DFT results

r2SCAN predicts that TaZr7C8 (space group Fm-3m, no. 225) has a surface energy γ of the lowest-energy face in its most stable termination of 1.65 J/m2 and a work function ϕ of the energetically favoured termination of the easiest-to-form crystal face of 3.79 eV. r2SCAN predicts that Hf2Zr6Pd3Ag (space group P4/mmm) has a surface energy γ of the lowest-energy face in its most stable termination of 1.12 J/m2 and a work function ϕ of the energetically favoured termination of the easiest-to-form crystal face of 3.99 eV.